Hg1 S1 Te2 Zn2 (Imm2) | MACE-MPA-0 (machine-learned potential) | volume per atom 28.7 Å³ per atom
Ir1 Zn2 (P-62m) | SG4 | DOS near E_F (about ±0.2 eV) 0.473 states/eV per atom
Ga3AlP2As2 (P3m1) | optB88-vdW | volume per atom 22.1 Å³ per atom
As2 S5 Se1 Sn3 (P1), -1% biaxial strain parallel to (010) | PBEsol | a-axis lattice constant 6.476 Å | lattice parameter b 6.867 Å | unit cell dimension c 6.961 Å | ρ 4.539 g/cc | mean NN distance 2.454 Å | minimum distance from As to its nearest neighbors 2.275 Å
Au1 Bi1 O6 Sr2 (C2/m), +0.8% biaxial strain parallel to (010) | HSE06 | theoretical minimum direct band gap 3.059 eV
GaAsSiO (P4/nmm) | r2SCAN | formation energy per atom -0.48 eV per atom
Ba1 Ca1 O6 Ra1 S1 (F-43m) | PBEsol | static relative permittivity 17.1
A15 Cr3Si, -2.4% biaxial strain parallel to (001) | HSE06 (remark: without LO-TO splitting) | highest optical phonon frequency at Γ 485 cm-1
Nb1 Pt2 Se4 Te2 (C2/m), in the VPt2Se4Te2 lattice | optPBE-vdW | theoretical VBM–CBM gap 0.00 eV
Cd2 S4 Se1 Zn3 (Imm2) | r2SCAN | hole effective mass (harmonic mean over directions) 0.416 m_e
Hf1 N2 Zn1 (P3m1), at a pressure of 5 GPa | PBEsol on HSE06 bands+SOC | direction-averaged μ_e at room temperature 25.29 cm2/V·s | basal-plane component of the electron mobility tensor at room temperature 31.59 cm2/V·s | mobility of electrons parallel to the c axis at room temperature 12.70 cm2/V·s | hole mobility at room temperature averaged over x, y and z 139.8 cm2/V·s | basal-plane hole mobility at room temperature 174.0 cm2/V·s | μ_h (∥ c, 300 K) 71.50 cm2/V·s
Al5 As6 In1 (C222) | PET-OMat-S+D3(BJ) (machine-learned potential) (remark: without LO-TO splitting) | highest optical phonon frequency at Γ 383 cm-1